First-principles data

Mg3B7O13Cl (space group F-43c)
functional: hybrid DFT (HSE06)
theoretical direct gap E_g^dir: 7.98 eV
theoretical band gap in the presence of spin-orbit coupling: 7.98 eV

Fr2KZrOF5 (space group I4mm, tetragonal)
functional: hybrid DFT (HSE06)
theoretical direct gap E_g^dir: 6.23 eV
theoretical band gap in the presence of spin-orbit coupling: 6.15 eV
theoretical E_g^dir (with SOC): 6.19 eV

Na4CuTeO6 (space group C2/c, monoclinic)
functional: r2SCAN+U
theoretical direct gap E_g^dir: 2.51 eV
theoretical band gap in the presence of spin-orbit coupling: 2.14 eV

4H-zinc sulfide
functional: GW (G0W0 from r2SCAN)
theoretical direct gap E_g^dir: 3.71 eV
quasi-particle pole strength at the valence band top: 0.78
Z(CBM): 0.82
theoretical band gap in the presence of spin-orbit coupling: 3.70 eV
theoretical E_g^dir (with SOC): 3.70 eV
experimental value: band gap 3.85 eV (4H)

KCoS2 (space group P-3m1, trigonal)
functional: DFT (r2SCAN)
theoretical direct gap E_g^dir: 1.48 eV

AcPuO5H (space group C2/c, monoclinic)
functional: hybrid DFT (HSE06)
theoretical direct gap E_g^dir: 2.62 eV

ZnAu2F8 (space group P21/c, monoclinic)
functional: hybrid DFT (HSE06)
theoretical direct gap E_g^dir: 4.01 eV
theoretical band gap in the presence of spin-orbit coupling: 3.86 eV
theoretical E_g^dir (with SOC): 3.92 eV

Ba2VS4 (space group P21/m)
functional: hybrid DFT (HSE06)
theoretical direct gap E_g^dir: 1.49 eV

ordered Rb0.5K0.5NO3 (space group C2/c, monoclinic)
functional: DFT (r2SCAN)
theoretical direct gap E_g^dir: 3.67 eV

Ba3In2(AsO4)4 (space group P21/c)
functional: hybrid DFT (HSE06)
theoretical direct gap E_g^dir: 4.98 eV
theoretical band gap in the presence of spin-orbit coupling: 4.98 eV

Tl4ThS4 (space group C2/m, monoclinic)
functional: hybrid DFT (HSE06)
theoretical direct gap E_g^dir: 2.41 eV
theoretical band gap in the presence of spin-orbit coupling: 1.93 eV
theoretical E_g^dir (with SOC): 2.19 eV

iron oxyfluoride (space group Pmmn, orthorhombic)
functional: r2SCAN+U+rVV10
theoretical direct gap E_g^dir: 2.49 eV

K3Fe2(PO4)3 (space group C2/c)
functional: hybrid DFT (HSE06)
theoretical direct gap E_g^dir: 3.82 eV

Ba6Nb5S17 (space group P1)
functional: hybrid DFT (HSE06)
theoretical direct gap E_g^dir: 0.63 eV

Sr2MnO3Cl (space group P4/nmm)
functional: hybrid DFT (HSE06)
theoretical direct gap E_g^dir: 0.98 eV

Pb2HgO2(SO4) (space group P-1, triclinic)
functional: r2SCAN+rVV10
theoretical direct gap E_g^dir: 3.13 eV
theoretical band gap in the presence of spin-orbit coupling: 2.89 eV

MgInCrO4 (space group P4122)
functional: hybrid DFT (HSE06)
theoretical direct gap E_g^dir: 4.13 eV

C4H11AuBIN2 (space group P-1, triclinic)
functional: hybrid DFT (HSE06)
theoretical direct gap E_g^dir: 2.61 eV
theoretical band gap in the presence of spin-orbit coupling: 2.37 eV
theoretical E_g^dir (with SOC): 2.42 eV

BiMg2O2(AsO4) (space group Cmcm, orthorhombic)
functional: GW (G0W0 from r2SCAN)
theoretical direct gap E_g^dir: 5.81 eV
quasi-particle pole strength at the valence band top: 0.79
Z(CBM): 0.84
theoretical band gap in the presence of spin-orbit coupling: 5.41 eV
theoretical E_g^dir (with SOC): 5.41 eV

NaPtAlO4 (space group Imma, orthorhombic)
functional: hybrid DFT (HSE06)
theoretical direct gap E_g^dir: 3.69 eV
theoretical band gap in the presence of spin-orbit coupling: 3.65 eV
theoretical E_g^dir (with SOC): 3.65 eV

PbGdAgS3 (space group C2/m, monoclinic)
functional: hybrid DFT (HSE06)
theoretical direct gap E_g^dir: 2.00 eV
theoretical band gap in the presence of spin-orbit coupling: 1.81 eV

zinc antimonite (space group P42/mbc, tetragonal)
functional: GW (G0W0 from r2SCAN)
theoretical direct gap E_g^dir: 4.36 eV
quasi-particle pole strength at the valence band top: 0.78
Z(CBM): 0.81
theoretical band gap in the presence of spin-orbit coupling: 4.34 eV
theoretical E_g^dir (with SOC): 4.34 eV

Au3TaTe4 (space group P-43m)
functional: hybrid DFT (HSE06)
theoretical direct gap E_g^dir: 1.96 eV
theoretical band gap in the presence of spin-orbit coupling: 1.65 eV
theoretical E_g^dir (with SOC): 1.91 eV

Ra2PuTiO6 (space group Fm-3m)
functional: hybrid DFT (HSE06)
theoretical direct gap E_g^dir: 3.45 eV